We ran DFT (PBEsol) on the band of the Si-O stretch of OH bonded to Si (mixed with the Si-O stretch of O bonded to Ru and Si; the higher in wavenumber of 2 such; one mode per cell) at the reacting site before the step O-H* + O-Ru(EtCp)* → (O)2Ru* + EtCpH (earlier: Ru(EtCp)(dmpd) binds at O-H and loses dmpd as Hdmpd; dmpd = 2,4-dimethylpentadienyl) on amorphous SiO2 with 4.1 OH per nm² (1.5 nm² cell) (remark: not checked against measurements; one small patch, and a learned potential made the glass; rough, from few k-points) and found that its sum of the two in-plane components of the infrared intensity per cell is 40 km/mol.